mBEEF run on Ti5MoAu2 (P-4m2) finished: ΔE_f = -0.44 eV per atom
PBEsol run on CsCo2P2 (I4/mmm, no. 139) finished: ΔE_f = -0.65 eV per atom
HSE06 run on KRhO2 (P-3m1, no. 164) finished: ΔE_f = -1.14 eV per atom
HSE06 run on Cd3HgSSe3 (Amm2, no. 38) finished: ΔE_f = -0.64 eV per atom
HSE06 run on ordered W1.5Mo0.5Rh (Fmm2, no. 42) finished: ΔE_f = 0.15 eV per atom
HSE06 run on MgY2Al7 (P-4m2, no. 115) (remark: doubtful: it includes the strain energy of another functional's geometry) finished: ΔE_f = -0.28 eV per atom
PBEsol run on HfTi2Ga (P4/mmm, no. 123) finished: ΔE_f = -0.31 eV per atom
MACE-MPA-0 (machine-learned potential) run on BaCuIn5 (P4/mmm, no. 123) finished: ΔE_f = -0.16 eV per atom
PET-OMat-S (machine-learned potential) run on W2Nb4C5Si (P3m1, no. 156) finished: ΔE_f = -0.17 eV per atom
PBEsol run on BaCa8P6 (R-3) finished: ΔE_f = -1.12 eV per atom
PET-OMat-S (machine-learned potential) run on YAgPb2S4 (P2/m) finished: ΔE_f = -0.89 eV per atom
r2SCAN run on PbB2SiO6 (R-3, no. 148) finished: ΔE_f = -2.42 eV per atom
HSE06 run on SrCaSb2O4Cl2 (Amm2) finished: ΔE_f = -2.12 eV per atom
HSE06 run on InAl4Sb4As (Cm, no. 8) finished: ΔE_f = -0.32 eV per atom
optB86b-vdW run on CoTlSi (P21/m, no. 11) (remark: doubtful: it relaxed to a cell whose proportions differ from the given one's by over 8%) finished: ΔE_f = 0.01 eV per atom
r2SCAN run on Rh5Zn (Cmmm, no. 65) finished: ΔE_f = -0.08 eV per atom